Computed values

1. GeTcO4 (Cmmm): r2SCAN mean sound velocity (Debye average) 4.59 km s⁻¹, maximum sound velocity over all directions 9.59 km s⁻¹, minimum sound velocity over all directions 2.56 km s⁻¹, polycrystalline acoustic impedance 50.5 MRayl, κ<sub>min</sub> (Cahill, 300 K) 1.45 W/(m·K)